## hcp elemental silver(10-10) surface (No. 194), 7.4 Å thick
DFT-PBEsol results
D(E) averaged from about 0.2 eV below to about 0.2 eV above EF: 0.295 states/eV per atom

## lanthanum monotelluride (LaTe), (001) film, thickness: approx. 10 Å
DFT-PBE results
D(E) averaged from about 0.2 eV below to about 0.2 eV above EF: 0.558 states/eV per atom